DFT results

r²SCAN predicts that a P-on-Si substitution complexed with H at an interstitial site (P_{Si}–H_{i}) in 4H-carborundum (polytype 4H, defect charge 0, Si position with 4-fold C coordination at 1.89-1.90 Å) has a Bader atomic charge at a single C site (distance to defect centre: 1.8 Å) of -2.44 e, a C Bader charge (mean of 2 atoms, 1.9 Å from defect centre) of -2.46 e, a Si Bader charge (mean of 2 atoms, 2.3 Å from defect centre) of 2.72 e, a Si Bader charge (mean of 2 atoms, 2.7 Å from defect centre) of 2.73 e, an average Bader charge of 3 C atoms 2.8 Å from the defect center (lower-valued of 2 types at that distance) of -2.71 e and a Bader charge of one C atom 2.8 Å from the defect center (higher value of the 2 types at that distance) of -2.38 e.

ωB97M-V//ωB97X-D3(BJ) gives the gas-phase dissociation BMe(NH2)⁻ → B(NH2) + CH3⁻ (remark: not checked against measurements; more diffuse functions might bind the anion more) an E_diss at 0 K of 2.80 eV.

r2SCAN (VASP) gives N_Si at the (111) extrinsic stacking fault in elemental silicon (Si) (Fd-3m) (charge state +1) (remark: not checked against measurements) a ΔE_seg (site adjacent to the fault plane, nearest position, negative = segregation favored) of 0.042 eV and a segregation energy at the lowest-energy site near the fault (negative = bound) of 0.005 eV.

HSE06//r2SCAN+rVV10 predicts that OH-covered m-HfO2(001) with 7.6 nm⁻² bridge-bonded OH, after one-for-one Br-for-OH exchange of 3.8 OH nm⁻² (A = 1.05 nm² per surface cell) has an E_HOMO of the slab's top half (vs. vacuum level) of -7.91 eV and a LUMO energy of the top half of the slab with respect to the vacuum level of -2.97 eV.

rev-vdW-DF2 predicts that C2H4 adsorbed on Ir(111) precovered with 3.9 CO per nm² (1.03 nm² cell) (remark: this method missed its lab check on clean surfaces) has a binding energy to the surface (negative if bound) of -1.19 eV and an adsorption energy penalty vs. the clean surface (positive = weaker binding) of 0.20 eV.

scalar-relativistic CCSD(T) gives a single gas-phase pair of neutral Rh and La atoms (zero of energy at infinitely separated atoms, lowest electronic state obtained) (remark: not checked against measurements) an interaction potential at an internuclear distance of 0.6 Å of 1913.8 eV, an interaction potential at an internuclear distance of 0.7 Å of 1104.6 eV, an interaction potential at an internuclear distance of 0.9 Å of 421.6 eV, an interaction potential at an internuclear distance of 1 Å of 257.9 eV, an interaction potential at an internuclear distance of 1.1 Å of 156.1 eV and an interaction potential at an internuclear distance of 1.2 Å of 93.69 eV.

RPBE//rev-vdW-DF2 predicts that Al(N(CH3)2)2* on Al-terminated Al3Ta(110) (remark: the same calculation in rev-vdW-DF2 missed its lab check) has a formation energy referenced to solid Al and gas-phase CH4, NH3 and H2 of 3.41 eV.

HSE gives Li at an interstitial site (Li_{i}) in molybdenite (moly disulfide) (P6_3/mmc) (remark: a lower state may be missing; this method missed its lab check) a most positive thermodynamically stable charge state of 1 e and a lower limit of the stable charge states of 0.00 e.

r²SCAN predicts that iron solute at the Σ5 (310)[001] coincidence-site-lattice symmetric tilt boundary in bcc molybdenum (X_Mo substitutional at the GB, distance to GB plane 2.1 Å, one X atom per 0.78 nm²) (remark: this method missed its lab check) has a segregation energy relative to a substitutional site in bulk Mo (negative = favorable segregation) of -0.15 eV.

r²SCAN gives interstitial H (H_{i}) diffusion in α-gallium mononitride (path: the lowest for long-range travel within one plane, charge +1) (remark: a rival form or path lies close; not checked against measurements) a ΔP_min, lowest principal value of the transition-state elastic dipole tensor less the orientational average of the ground-state one (P > 0 for expansion) of -10.8 eV, an intermediate principal value of the saddle-point elastic dipole tensor relative to the orientation-averaged ground state (positive = expansive) of -5.0 eV and a largest principal value of the saddle-point elastic dipole tensor relative to the orientationally averaged ground-state dipole tensor (positive for lattice expansion) of -0.2 eV.

a mean-field microkinetic model on rev-vdW-DF2 (worse than guessing on published processes) predicts that thermal ALD of TiSi2 on Si-terminated C54-TiSi2(111) from TiCpCl3, then SiCl4, then H2 (doses: 10 Pa for 2 s then 100 Pa for 10 s then 100 Pa for 10 s, with 5 s purges) (remark: this model missed its lab check; the model has no sink for the precursor's carbon, so any that stays limits growth; saturation is unsure, as dense layers rebuild the surface; no growth of TiSi2, with solid SiC favoured; that may be false, as this functional puts deposition too far uphill) has a net growth per cycle (GPC) of Si at 400 °C of -0.0056 atoms/nm² and a net growth per cycle (GPC) of Ti at 400 °C of 0.00 atoms/nm².

HSE06 on r2SCAN geometries predicts that an O atom (bonded to 4 Zn; 3.22 Å from the defect) at interstitial H (charge -1; as H on metal; nearest metals Zn at 1.6 Å, Zn at 1.8 Å, In at 2.9 Å, Zn at 3.0 Å and In at 3.3 Å) in a-InGaZnO (In:Ga:Zn = 1:1:4) (remark: such values missed their lab check; a learned potential made the glass; usually not the lowest form at this charge) has a ¹⁷O quadrupolar coupling constant C_Q of 1.30 MHz.

HSE06 ΔSCF on r2SCAN+rVV10 geometries gives a surface O atom (bonded to Ga, and to Si of the adsorbate; 0.4 Å above the adsorbate-free surface's top heavy atom) beside the adsorbed product of the step O-H* + Si2Cl6 → O-Si(SiCl3)Cl2* + HCl (SiCl3 = trichlorosilyl) on InGaZnO4 (amorphous, 6.9 surface OH per nm²) (coverage = 0.86/nm2) (remark: its lab check passed, but had no case like this; one small patch, and a learned potential made the glass; the surface is metastable, as it has a lower form; the product may have lower forms) a binding energy E_b of the oxygen 1s level with respect to the vacuum level of the surface without adsorbates (calibrated to one measured line) of 536.48 eV and an O 1s core-level shift with respect to the substrate line of 1.94 eV.

HSE predicts that the C self-interstitial (C_{i}) in cubic diamond (carbon) (charge -1, spin 1/2, about C2v symmetry, nucleus: C with 4 C at 1.56 to 1.58 Å, 2.56 Å from the atom with the most spin, mean of 2 alike) has a principal ¹³C hyperfine coupling constant of smallest magnitude of 8.54 MHz, a ¹³C hyperfine tensor eigenvalue with the second-largest absolute value of 8.88 MHz, a ¹³C hyperfine tensor eigenvalue with the largest absolute value of 11.5 MHz and a core-polarization contribution to the ¹³C isotropic hyperfine coupling constant of 0.43 MHz.

B2GP-PLYP-D3(BJ)//ωB97X-D3(BJ) predicts that the gas-phase electron-impact dissociative ionization e + HfH3 → HfH2⁺ + H + 2e (remark: not checked against measurements) has a thermodynamic threshold (T = 0 K) of 10.12 eV.

r2SCAN + spin-orbit coupling predicts that orthorhombic SrNbO3 (crystal structure from r2SCAN, cell edges a, c, b in order of increasing length) has a ρλ along the a axis at constant λ of 14.8 ×10⁻¹⁶ Ω m², a product of bulk resistivity and electron mean free path for current along b, with constant mean free path of 15.0 ×10⁻¹⁶ Ω m², a ρ₀λ product along c (constant mean free path approximation) of 15.0 ×10⁻¹⁶ Ω m² and a resistivity scaling figure of merit ρλ (constant-λ approximation, from orientation-averaged σ) of 14.9 ×10⁻¹⁶ Ω m².

r2SCAN with semicore states predicts that a Ga atom (bonded to 4 O at 1.81 to 1.90 Å) (the higher in coupling of 2 such) in amorphous In-Ga-Zn oxide (In:Ga:Zn = 1:3:2) (defect-free, quenched sample 2) (remark: such values missed their lab check; a learned potential made the glass) has a ⁷¹Ga quadrupole coupling C_Q (eQV_zz/h) of -8.5 MHz.

HSE06 on r2SCAN+rVV10 geometries gives non-polar orthorhombic (Pbcn) HfO2 with Al on 12.5% of the cation sites, Ge on 6.25% of the cation sites and compensating vacancies on 3.12% of the O sites (stress-free, one quasi-random Hf26Al4Ge2O62 cell) (remark: not checked against measurements) a calculated band gap E_g (counting any defect levels) of 5.05 eV.

RPBE gives the Σ25 (534)[11-2] symmetric tilt grain boundary in bcc Nb (remark: not checked against measurements; may depend on the cell's size) a work of separation of 3.43 J/m^2.

r²SCAN gives the I2 stacking fault on (0001) in a random wurtzite Ga0.833In0.167N alloy (no solute redistribution) (remark: this method missed its lab check) a planar fault energy of 61.9 mJ/m².

optB88-vdW on rev-vdW-DF2 geometries predicts that an ordered monolayer of the thiol C11H22S (R-SH → RS* + ½ H2, R = undec-10-enyl) on bare (111)-oriented copper surface (Γ = 4.55 molecules nm⁻², 1/cell) (remark: not checked against measurements; noisy by about 0.05 eV) has a bare-substrate work function of 5.06 eV.

LAK + defect scattering theory predicts that off-center O on the Si site in dizirconium silicide (Zr2Si) (I4/mcm) (remark: not checked against measurements) has a Δρ_0,avg/c in the dilute limit of 37.2 μΩ cm per at.%.

PBEsol on rescaled r2SCAN geometries gives a freestanding NW (wire axis ∥ [111], D = 1.04 nm) of rhodium monosilicide (RhSi) (P2_13) (longitudinal transport at 300 K, one 54-atom Rh27Si27 unit per period) (remark: not checked against measurements; partly reconstructed from the ideal cut) a ballistic conductance G_b of 0.965 G₀, a conductance per unit cross-section in the ballistic limit of 0.0878 ×10¹⁵ S/m², a ballistic conductance per area normalized to the bulk value of 0.856 and a CRTA conductivity divided by the bulk value at identical τ of 0.151.

DD-RSH-CAM predicts that P at an interstitial site (P_{i}) in magnesium monoxide (MgO) (Fm-3m) (remark: a lower state may be missing; the guest may have taken a host atom's site; the host's gap may be too wide; this method missed its lab check) has a (−/3−) defect level above the top of the valence band of 7.16 eV and a (−/3−) defect level below the bottom of the conduction band of 1.37 eV.

rev-vdW-DF2 gives the reaction MoH2Cp2* → MoH2(Cp)* + (Cp)* on Si-terminated tetragonal MoSi2(112) (remark: DFT didn't follow the whole path) a molybdenum-carbon distance in the activated complex (bond being broken) of 2.36 Å, an abs(ν_imag) at the TS, rigid slab of 57 cm-1, a Bader charge on the adsorbate in the transition state (net) of -0.09 e and a ZPE(TS) − ZPE(reactant state) of -0.08 eV.

PBEsol (partly with r2SCAN force constants) + T-matrix and Boltzmann transport predicts that an As-on-O substitution (AsO) in wurtzite zinc monoxide (charge state q = 0, spin S = 1/2, defect density 1×10²⁰ cm⁻³) (remark: the same calculation in r2SCAN missed its lab check; leaves out scattering by the defect's spin or reorientation; sensitive to a small gap between the defect's levels) has a lattice thermal conductivity perpendicular to the c axis at 300 K of 21.8 W/(m K) and a κ_L ∥ c at 300 K of 26.4 W/(m K).

harmonic transition-state theory on optB88-vdW//rev-vdW-DF2 predicts that the reaction SiCl2* → SiCl* + Cl* on Co/Si-terminated CoSi(100) (remark: the same calculation in rev-vdW-DF2 missed its lab check on barriers; the saddle has no imaginary mode on a rigid slab) has a decadic logarithm of the forward rate coefficient in s⁻¹ at 200 °C of 10.2, a decadic logarithm of the forward rate coefficient in s⁻¹ at 300 °C of 10.6, a decadic logarithm of the forward rate coefficient in s⁻¹ at 400 °C of 10.9, a base-10 logarithm of the per-site reverse rate constant in s⁻¹ at 300 °C and unit coverages of 9.9 and a log10 of the probability of reaction per surface impingement from the gas at 300 °C of 0.0.

r2SCAN+rVV10 predicts that the removal of one surface atom as WCl4(g) on tungsten (110) surface, bare before adsorption, with 7.1 × 10¹⁴ Cl atoms/cm² adsorbed (A = 0.85 nm² per surface cell) (remark: not checked against measurements; an upper bound) has a minimum removal energy over the sites sampled, any ligands coming from the surface of 9.55 eV.

rev-vdW-DF2 gives surface-bound MoO(OH)Cl2 on silicon-terminated Mo3Si(110) an adsorbate net charge from Bader charge analysis of -2.10 e, an adsorption-induced work function shift Δφ for a surface area of 1.35 nm² per adsorbate of 0.42 eV and an upper end of the adsorbate's harmonic vibrational spectrum of 3401 cm-1.

PBE0-D3(BJ)/SMD//B3LYP-D4 gives acid hydrolysis of the Si–O bond in the SiO2 cluster model Si(OH)F2-OSiH3 by aqueous H3O⁺ (plus 3 explicit H2O, etchant conc. 1 M, proceeding associatively) (remark: this method missed its lab check; probably too high, as the hydronium must stay beside the bond) a Gibbs free energy of association of the separated reactants into the reactant complex at 25 °C of 31.1 kJ mol⁻¹, an activation free energy from the separated reactants to the first transition state (Si–O bond formation) at 25 °C of 60.3 kJ mol⁻¹, a relative Gibbs energy of intermediate 1 (adduct, 25 °C, separated reactants = 0) of 50.4 kJ mol⁻¹, a Gibbs free energy of the second transition state (H transfer) relative to the separated reactants at 25 °C of 72.1 kJ mol⁻¹, a ΔG of the second intermediate vs. separated reactants (adduct, 25 °C) of 71.6 kJ mol⁻¹ and a free energy of adduct intermediate IM3 with respect to the isolated reactants at 25 °C of 67.7 kJ mol⁻¹.

HISS gives H_i near the interface of nitrided SiO2 with polar-face 4H-SiC (defect 1.1 Å deep in amorphous SiO2 from interface no. 1, nitridated SiO2 on the Si face of (0001) 4H-SiC, bonding to 1 C at net charge +2 and 1 Si at -1) (remark: one site in one model; includes a wider rearrangement of the stack; the same calculation in HSE06 missed its lab check) a defect level (+2/+1) above E_V of 4H-SiC of 0.14 eV.

r²SCAN gives ScRu3C (Pm-3m) (remark: not checked against measurements) a squared free-carrier (Drude) plasma energy of 19.0 eV².